The band of the Sn-O stretch of OH bonded to Sn (one mode per cell) at the reacting site after the step Sn-O-H* + HfCl4 → Sn-O-HfCl3* + HCl (earlier: SnCl4 binds at O-H and loses Cl as HCl, then H2O replaces the grafted group's Cl with OH, releasing HCl (three times)) on alpha-cristobalite SiO2 (101) surface carrying 4.9 × 10¹⁴ single silanols/cm² (lateral cell size 1.6 nm²) was studied in PBEsol (remark: the product may have lower forms), where its average length of the bonds undergoing the stretching vibration equals 1.961 angstrom.